Simulation summary

1. ZrSnO4 (space group P21/c): PBEsol (remark: doubtful: the cell and its end members may not have kept one structure) formation energy referenced to the Pa-3 phases of SnO2 and ZrO2 61.65 meV per atom